DFT results

At the Boltzmann equation in PET-MAD, on a structure that the potential relaxed and DFT didn't level, silver indium tin sulfide (AgInSnS<sub>4</sub>) (space group No. 74) (temperature: 300) shows a MLIP-BTE fraction of phonon thermal conductivity arising from intermode tunneling at 300 K of 20 %, a MLIP-BTE ratio of four-phonon to total scattering for heat-conducting modes at T = 300 K of 13 % and a MFP below which phonons contribute 50% of κ<sub>lat</sub> at 300 K (ML potential, BTE) of 8.1 nm.

According to r²SCAN+rVV10, ScTe (space group Fm-3m) has a calculated bandgap energy of 0.00 eV.